{"formula": "SiO2 (amorphous, dried, strained and exposed Si, free OH: 1.4/nm²)", "case": "O atom (bonded to C and Hf, and to Si of the surface; O-C 1.44 Å, O-Hf 2.14 Å, O-surface Si 1.75 Å) of intact adsorbed Hf(OMe)4, coverage 0.69 per nm²", "xc": "PBEsol ΔSCF on r2SCAN+rVV10 geometries", "remark": "its lab check passed, but had no case like this; one small patch, and a learned potential made the glass; the surface is metastable, as it has a lower form; at best metastable, as a reacted form is lower", "O 1s XPS peak position on a binding-energy scale zeroed at the adsorbate-free surface's vacuum level and calibrated with one measured line [eV]": 539.44, "O 1s relative binding energy (substrate line set to zero) [eV]": 1.26}
{"formula": "HfO2/SiO2 on Si(001) (model 2)", "case": "O atom (bonded to 2 Si at 1.64 to 1.65 Å with an angle of 133°; 2.6 Å into the amorphous SiO2 from the Si/SiO2 interface at the channel's upper face) in a stack", "xc": "PBEsol ΔSCF on HSE06 geometries", "remark": "atoms' shifts narrowly missed their lab check; one small model of the interface", "O 1s core-level shift relative to the mean binding energy inside the amorphous SiO2 on the channel's top face [eV]": -0.21, "initial-state O 1s CLS vs. the mean line inside a-SiO2 on the upper channel face [eV]": -0.13, "core-hole screening component of the oxygen 1s XPS shift from the mean peak position inside the amorphous SiO2 covering the channel's top face [eV]": -0.08}
{"formula": "a shorted capacitor of polar (Pca21) Hf0.5Zr0.5O2 (001) between Ti-ended TiN(111) electrodes", "case": "8 cation planes thick, ordered alloy, rock-salt TiN strained to fit the film, abrupt single-domain model, polarization counted from cubic fluorite, with 1/6 O added for each outermost cation at its top interface, polarized toward the top interface", "xc": "HSE06 band edges on the r2SCAN+rVV10 line-up", "remark": "this method missed its lab check; sensitive to spin", "electron Schottky barrier height with polarization pointing away from the interface [eV]": 1.30, "φBn at the interface where P points from the film into the electrode [eV]": 1.27, "hole Schottky barrier height with polarization pointing away from the interface [eV]": 4.46, "hole barrier height for polarization directed toward the interface [eV]": 4.49}
{"formula": "Ga,Ta-codoped polar orthorhombic Hf0.5Zr0.5O2 (Pca2₁) with 6.25% Ga and 6.25% Ta on the cation sites", "case": "stress-free, one quasi-random Hf14Zr14Ga2Ta2O64 cell, single domain, axis 1 the long one and 3 along the polarization as counted from fluorite", "xc": "DFT-r2SCAN", "remark": "not checked against measurements", "33 component of the piezoelectric stress tensor e [C/m2]": -1.61, "31 component of the piezoelectric stress tensor e [C/m2]": -2.70, "32 component of the piezoelectric stress tensor e [C/m2]": -1.86, "15 component of the piezoelectric stress tensor e [C/m2]": -0.45, "24 component of the piezoelectric stress tensor e [C/m2]": 0.78}
{"formula": "rhombohedral CaSi2", "sg": "#166", "case": "V_Ca–V_Si complex", "xc": "PBEsol + transition-state theory with r2SCAN vibrations", "remark": "the same calculation in r2SCAN missed its lab check on diffusion in compounds; a lower path may exist", "log10 Dd ∥ c (defect diffusivity in cm²/s, T = 300 °C)": -27.4}
{"formula": "B2 AlRu", "sg": "#221", "case": "substitutional hafnium impurity at the ruthenium site", "xc": "DFT-PBEsol", "remark": "not checked against measurements", "elastic dipole P, with Pij = P δij (positive for expansion of the host) [eV]": 12.9}
{"formula": "cubic Ta", "sg": "#229", "case": "in compression along [100], other stresses relaxed", "xc": "DFT-r2SCAN", "E_strain at 0.8% compressive strain [meV atom⁻¹]": 0.5, "E_strain at 2% compressive strain [meV atom⁻¹]": 3.3, "E_strain at 4% compressive strain [meV atom⁻¹]": 13.6, "E_strain at 5% compressive strain [meV atom⁻¹]": 21.3, "E_strain at 5.5% compressive strain [meV atom⁻¹]": 25.9, "E_strain at 6% compressive strain [meV atom⁻¹]": 29.9}
{"formula": "clean MgO(100) slab", "case": "surface Mg atom (bonded to 5 O, and to O of the adsorbate; 0.1 Å above the adsorbate-free surface's top heavy atom; one of 2 alike) beside reacted acetylacetone (enol) (split into C5H7O2 (on Mg) and H (on O)), coverage 0.71 per nm²", "xc": "r2SCAN+rVV10", "remark": "other products may be lower", "minimum Mg–O bond length [Å]": 2.03, "max. Mg-O bond distance [Å]": 2.29, "interatomic distance of the Mg-O bond (substrate to adsorbate) [Å]": 2.03}